First-principles data

ZrF4 (β polymorph), (-111) surface, reaction Zr* + 4 F* + 2 CO(g) → Zr vacancy + ZrF4(CO)2(g) at a top Zr atom (originally bonded to 6 F), 1.80 nm² surface cell by rev-vdW-DF2//r2SCAN+rVV10 (remark: not checked against measurements) → overall reaction energy, normalized per atom removed 1.54 eV
bulk-phase Co [P63/mmc], etch reaction Co(s) + 2 HCl(g) + NH3(g) → CoCl2(NH3)(g) + H2(g) by r2SCAN+rVV10 → overall reaction energy, normalized per atom removed -0.33 eV
fluorinated β-Ga2O3(010), with 11.6 F per nm², reaction Ga* + 3 F* + 2 PMe3(g) → Ga vacancy + GaF3(PMe3)2(g) at a top Ga atom (originally bonded to 3 F and 2 O), 1.37 nm² cell by r2SCAN+rVV10 (remark: not checked against measurements; the surface is metastable, as it has a lower form) → overall reaction energy, normalized per atom removed 2.33 eV
bulk GaF3 [R-3c], etch reaction GaF3(s) + 2 Hhfac(g) → GaF(hfac)2(g) + 2 HF(g) by ωB97M-V//r2SCAN+rVV10 (remark: only r2SCAN+rVV10 has a lab check's verdict) → overall reaction energy, normalized per atom removed 1.68 eV
5-coordinate surface site on α-AlF3(01-12), reaction Al* + 3 F* + CH3SH(g) → Al vacancy + AlF2(SCH3)(g) + HF(g) at a top Al atom (originally bonded to 5 F), 1.92 nm² surface cell by r2SCAN+rVV10 (remark: this method missed its lab check on which materials etch) → overall reaction energy, normalized per atom removed 6.41 eV
YF3(010), reaction Y* + 3 F* + 3 CH4(g) → Y vacancy + Y(CH3)3(g) + 3 HF(g) at a top Y atom (originally bonded to 8 F), 1.66 nm² cell by rev-vdW-DF2//r2SCAN+rVV10 (remark: r2SCAN+rVV10 missed its lab check on which materials etch) → overall reaction energy, normalized per atom removed 13.72 eV
bulk crystalline CuCl2 [C2/m], etch reaction CuCl2(s) + 2 Hdmae(g) → Cu(dmae)2(g) + 2 HCl(g) (dmae = 2-dimethylaminoethoxide) by rev-vdW-DF2//r2SCAN+rVV10 (remark: only r2SCAN+rVV10 has a lab check's verdict) → overall reaction energy, normalized per atom removed 1.72 eV
amorphous HfO2 with 6.7 F/nm², reaction Hf* + 4 F* + SiH4(g) → Hf vacancy + HfHF3(g) + SiH3F(g) at a top Hf atom (originally bonded to 5 F and 1 O), 1.19 nm² surface cell by HSE06-D3(BJ)//r2SCAN+rVV10 (remark: r2SCAN+rVV10 missed its lab check on which materials etch; one patch of a glass that a learned potential made; the surface is metastable, as it has a lower form) → overall reaction energy, normalized per atom removed 4.94 eV
MgF2 (110), reaction Mg* + 2 F* + H2(g) → Mg vacancy + MgHF(g) + HF(g) at a top Mg atom (originally bonded to 5 F), 1.58 nm² surface cell by ωB97M-V//r2SCAN+rVV10 (remark: r2SCAN+rVV10 missed its lab check on which materials etch) → overall reaction energy, normalized per atom removed 7.50 eV
fluorinated (10-10) facet of wurtzite-phase ZnO carrying 11.9 F per square nanometre, reaction Zn* + 2 F* + 2 Al(CH3)3(g) → Zn vacancy + Zn(CH3)2(g) + 2 AlF(CH3)2(g) at a top Zn atom (originally bonded to 4 F and 1 O), 1.34 nm² surface cell by r2SCAN+rVV10 (remark: this method missed its lab check on which materials etch; the surface is metastable, as it has a lower form) → overall reaction energy, normalized per atom removed 0.22 eV
fluorinated anatase TiO2(101), with 10.3 F per nm², reaction Ti* + 4 F* + 2 CH4(g) → Ti vacancy + TiF2(CH3)2(g) + 2 HF(g) at a top Ti atom (originally bonded to 4 O and 2 F), 1.16 nm² cell by ωB97M-V//r2SCAN+rVV10 (remark: r2SCAN+rVV10 missed its lab check on which materials etch) → overall reaction energy, normalized per atom removed 7.72 eV
fluorinated monoclinic HfO2(-111), with 18.3 F per nm², reaction Hf* + 4 F* + 2 Hhfac(g) → Hf vacancy + HfF2(hfac)2(g) + 2 HF(g) at a top Hf atom (originally bonded to already come out onto the surface, 6.3 Å from its site, and has 6 F), in a rebuilt form of the surface, 1.31 nm² cell by ωB97M-V//r2SCAN+rVV10 (remark: r2SCAN+rVV10 missed its lab check on which materials etch; the surface has many rebuilt forms, and lower ones may exist; the surface is metastable, as it has a lower form) → overall reaction energy, normalized per atom removed 2.31 eV
amorphous Al2O3 with 7.2 F/nm², reaction Al* + 3 F* + HCOOH(g) → Al vacancy + AlF2(HCOO)(g) + HF(g) at a top Al atom (originally bonded to 2 O and 2 F), 1.11 nm² surface cell by RPBE//r2SCAN+rVV10 (remark: r2SCAN+rVV10 missed its lab check on which materials etch; one patch of a glass that a learned potential made; the surface is metastable, as it has a lower form) → overall reaction energy, normalized per atom removed 1.58 eV
HfF4 (100), reaction Hf* + 4 F* + 2 pyridine(g) → Hf vacancy + HfF4(py)2(g) (py = pyridine) at a top Hf atom (originally bonded to 6 F), 1.52 nm² surface cell by HSE06-D3(BJ)//r2SCAN+rVV10 (remark: not checked against measurements) → overall reaction energy, normalized per atom removed 1.11 eV
BaF2(111), reaction Ba* + 2 F* + Hacac(g) → Ba vacancy + BaF(acac)(g) + HF(g) at a top Ba atom (originally bonded to 7 F), 1.48 nm² cell by HSE06-D3(BJ)//r2SCAN+rVV10 (remark: r2SCAN+rVV10 missed its lab check on which materials etch) → overall reaction energy, normalized per atom removed 5.56 eV
bulk-phase Ir [Fm-3m], etch reaction Ir(s) + HCOOH(g) → Ir(HCOO)(g) + 0.5 H2(g) by RPBE//r2SCAN+rVV10 (remark: only r2SCAN+rVV10 has a lab check's verdict; another spin state is close in energy) → overall reaction energy, normalized per atom removed 6.01 eV